Simulation summary

r²SCAN+rVV10 gives In substituting for Pt (next to 6 Se) in a sheet of Pt2SSe3 (1 in 12) (remark: doubtful) an E_vac − EF of 6.15 eV.

PBEsol gives the GaAgSc (11-20) surface in P63/mmc (6.7 Å thick layer) an E_vac − EF of 4.39 eV.

HSE06 gives ScIn5CN5 in P1 (far pair) (remark: doubtful: it includes the strain energy of another functional's geometry) a pair interaction energy E_int (negative values indicate attraction) of -0.431 eV.

TM gives the (111) surface of ZrCd3 in Pm-3m (7.5 Å film) (remark: doubtful: it includes the strain energy of another functional's geometry) a γ_surf of 1.45 J/m².

r²SCAN gives a Co-for-Ni substitution (Co_Ni) in Ni2PdSc3 in P4/mmm (substituted fraction x = 1/8) a substitution energy E_sub of 0.49 eV.

PBEsol predicts that the Sr5N2S2 (100) surface in C2/m (11.3 Å thick layer) has a valence band maximum below the vacuum level of 3.14 eV.

PET-OMat-S (machine-learned potential) predicts that the beta-molybdenum monoboride (100) surface (4.7 Å thick layer) has a γ_surf of 3.52 J/m².

HSE06+D3(BJ) predicts that an atomically thin sheet of WNbSSe3 in Pmn21 (N = 3 layers) has an electronic density of states near the Fermi level (within about 0.2 eV) of 0.316 states/eV per atom.

HSE06 predicts that a Ge-for-Al substitution (Ge_Al) in AlCr3Hf2 in R-3m (substituted fraction x = 1/4) has an electronic density of states near the Fermi level (within about 0.4 eV) of 0.715 states/eV per atom.

PBEsol predicts that Ti12Al3CdP2 in P-6 has a mean atomic volume of 16.1 Å^3/atom.

PBEsol gives a neutral Pd-on-Mg antisite in Mg2PdGa8 in P4/mmm (33-atom cell) an electronic density of states near the Fermi level (within about 0.4 eV) of 0.360 states/eV per atom.

MACE-MPA-0 (machine-learned potential) predicts that Al3Ga2BSb6 in Cm has an enthalpy of formation of -0.01 eV atom⁻¹.